First-principles data

Crystal; Space group; System; Theory; Remark; Result
alpha-quartz SiO2; P3221; interstitial O, charge -1, spin 1/2, about C1 symmetry, nucleus: Si with 5 O at 1.65 to 1.82 Å, 1.82 Å from the atom with the most spin; HSE06; the isotropic part lacks core polarization; "smallest-magnitude principal value of the ²⁹Si hyperfine tensor 50.2 MHz; median-magnitude eigenvalue of A(²⁹Si) 55.5 MHz; largest-magnitude principal value of the ²⁹Si hyperfine tensor 57.1 MHz"
InGaZnO4; P2/m; Al on Ga's site next to interstitial F, Ga and Zn ordered in rows, charge 0, spin 1/2, about C1 symmetry, nucleus: O with 1 Ga at 1.87 Å and 2 Zn at 1.99 to 2.01 Å, 2.34 Å from the atom with the most spin; HSE06; -; "a_iso(¹⁷O) -52.0 MHz; ¹⁷O axial hyperfine parameter b with A∥ = a + 2b -37.9 MHz; eQV_zz/h at the ¹⁷O nucleus 3.58 MHz; asymmetry parameter η 0.60; Voronoi atomic spin population ρ 0.223 electrons; spin-up minus spin-down s occupation in the atom's PAW sphere 0.008 electrons"
InAs:Ge (F-43m, N_Ge = 2.8×10²⁰ cm⁻³, 1.56% of In sites); -; periodic array of neutral dopants, at the undoped r2SCAN+rVV10 lattice, no spin-orbit coupling; LAK on r2SCAN geometries; not checked against measurements; no. of mobile electrons per dopant atom 1
gaseous NiH2; -; name: nickel dihydride; ωB97X-D3(BJ); a ground state's spin is unsure; energy of zero-point vibrations 0.264 eV
amorphous phase of In-Ga-Zn-O with 1:1:4 cation stoichiometry; -; "In atom (neighbours O at 2.04, 2.15, 2.16, 2.23 and 2.38 Å; nearest metal Zn at 3.08 Å; 2.85 Å from the defect) at interstitial H (charge +1; as a hydroxyl; nearest metals In at 2.5 Å, Zn at 2.5 Å, Zn at 2.5 Å, Zn at 2.7 Å and In at 2.8 Å)"; r2SCAN ΔSCF; "not checked against measurements; a learned potential made the glass; includes a lasting rearrangement of the glass; without the cell's charged background, about 0.2 eV higher per unit of positive charge"; In 3d core-level binding energy shift relative to the In average in the defect-free film 0.11 eV
an isolated pair of neutral Rb and Tl atoms; -; lowest electronic state found, classical scattering by the repulsive part of the potential, by centre-of-mass energy; scalar-relativistic CCSD(T); not checked against measurements; "diffusion cross section at 100 eV 5.60 Å²; diffusion cross section at 300 eV 3.51 Å²; diffusion cross section at 1000 eV 2.00 Å²; diffusion cross section at 3000 eV 1.09 Å²"
the reaction CH3CH(CH3)OH* → CH3CH(CH2)OH* + H* on Rh(111) precovered with 3.0 PF3 per nm²; -; 1.01 nm² cell; RPBE//rev-vdW-DF2; any barrier to entering the layer is left out; ETS relative to the gas-phase reactant 1.25 eV
bare NiAl (110) substrate; -; intact adsorbed acetic acid, coverage 1.08 per nm²; r2SCAN on r2SCAN+rVV10 geometries; at best metastable, as a reacted form is lower; adsorbate-modified work function 3.61 eV
polar dissociation of an isolated CF3OCHF2 molecule to CHF2O⁻ and CF3⁺ by electron impact; -; parent molecule: difluoromethyl trifluoromethyl ether; B2GP-PLYP-D3(BJ)//ωB97X-D3(BJ); not checked against measurements; 0 K thermochemical threshold energy 9.67 eV
Ru2Al3; I4/mmm; 0.2 at.% excess Ru; PBEsol + transition-state theory with r2SCAN vibrations; "the same calculation in r2SCAN missed its lab check on diffusion in compounds; a lower path may exist; uses lower magnetic states in which it wasn't relaxed"; "activation energy for net-transport (non-tracer) diffusion of Al along the c axis at 300 °C 3.50 eV; log10 of the mass-transport (non-tracer) diffusion coefficient of Al along the c axis in cm²/s at 100 °C -48.3; log10 of the mass-transport (non-tracer) diffusion coefficient of Al along the c axis in cm²/s at 300 °C -31.8; log10 of the mass-transport (non-tracer) diffusion coefficient of Al along the c axis in cm²/s at 400 °C -27.2"
a 4-layer stack of WSe2 in AbA CaC AbA BaB stacking; -; sites lettered from the bottom, anions in capitals; rev-vdW-DF2; not checked against measurements; "Ev vs. top-surface vacuum level -5.123 eV; conduction band edge with respect to the vacuum level above the slab -4.033 eV"
dipolar dissociation (DD) channel e⁻ + ClCO → O⁻ + [CCl]⁺ + e⁻ (gas phase); -; -; r2SCAN-D4//ωB97X-D3(BJ); not checked against measurements; 0 K thermochemical threshold energy 15.01 eV
amorphous In-Ga-Zn oxide (In:Ga:Zn = 3:1:2); -; O atom (bonded to 2 In and 1 Ga at 1.85 to 2.08 Å), defect-free, quenched sample 5; LAK on r2SCAN geometries; "such values missed their lab check; a learned potential made the glass"; ¹⁷O quadrupole coupling constant (C_Q) 4.49 MHz
Au single atom + V_Se(top) in free-standing InSe monolayer; -; -; r2SCAN+rVV10; not checked against measurements; "ΔE‡ for downward passage through the sheet, relative to the landing site on the upper face 2.25 eV; permeation barrier through the sheet from the lower side, relative to the adsorption site where the atom lands 0.03 eV"
gas-phase dissociation TeMe(NHMe)⁻ → TeMe + NHMe⁻; -; -; ωB97M-V//ωB97X-D3(BJ); "not checked against measurements; the ion is at best metastable"; 0 K dissociation energy 1.49 eV
boron-doped amorphous silica (4 B per 15 Si, Si30B8O72 supercell); -; reaction Si-O + H2O → Si-OH + H-O of one molecule with one Si-O bond, at one 1.63 Å bond picked as typical, with the attacked Si bonded to 4 O, and the leaving O to 2 Si at an angle of 124° to the bond; rev-vdW-DF2 on r2SCAN+rVV10 geometries; "not checked against measurements; the glass is a bond-switching model"; E(pre-reaction complex) − E(empty glass) − E(free molecule) -0.53 eV